Calculated properties

gas-phase reaction MoOCl4 + Si(OSiH3)3 → MoOCl3 + SiCl(OSiH3)3, second reactant: a molecular model of an E′ centre, which is a threefold Si with an unpaired electron; surface modeled: silica by PW6B95-D3(BJ)//ωB97X-D3(BJ) (remark: not checked against measurements) -> ΔHr(T = 298 K) -295.6 kJ mol⁻¹
clean (110) surface of tungsten, tetrakis(dimethylamido)hafnium adsorbed on a full inhibitor layer of acetylacetone (enol) (bound by Hacac → C5H7O2* + ½ H2; 2.7 per nm²), lateral cell area: 1.48 nm² by rev-vdW-DF2//r2SCAN+rVV10 (remark: not checked against measurements) -> molecular ΔE_ads (negative for binding) -0.64 eV
InGaZnO4 (amorphous, low density, 5.53 g/cm³), O atom (bonded to 1 Ga and 2 Zn; 3.62 Å from the defect) at an O vacancy holding two H (charge +2; as one H on metal and a hydroxyl; the missing O was bonded to 2 In and 2 Zn; nearest metals In at 1.9 Å, In at 2.1 Å, Zn at 2.4 Å, Zn at 3.1 Å and Ga at 3.6 Å) by LAK on r2SCAN geometries (remark: such values missed their lab check; a learned potential made the glass; the sign means little, as η is near 1) -> nuclear quadrupole coupling constant C_Q of ¹⁷O -3.64 MHz
Cl⁻ attack on a Ga(OH)2(H2O)-OGa(OH)2(H2O) cluster representing Ga2O3 with Ga–O bond rupture in aqueous medium, 3 extra explicit H2O, [etchant] = 1 M, incoming ligand coordinates to the metal first by ωB97M-V/SMD//B3LYP-D4 (remark: this method missed its lab check; includes the metal's uptake of water; the metal may hold too few waters; forms with a further bridge, which can be much lower, were left out) -> Gibbs free energy of association of the separated reactants into the reactant complex at 25 °C -6.0 kJ mol⁻¹, ΔG at 25 °C from the separated reactants to the first transition state (Ga–Cl bond formation with hydrogen transfer) 3.0 kJ mol⁻¹, relative Gibbs energy ΔG of the intermediate (bond uncleaved, incoming non-water group bound to the metal, 25 °C, separated reactants as zero) -12.1 kJ mol⁻¹, Gibbs free energy of TS2 (Ga–O bond cleavage) relative to the separated reactants at 25 °C 13.3 kJ mol⁻¹, free energy of the product complex with respect to the isolated reactants at 25 °C 4.4 kJ mol⁻¹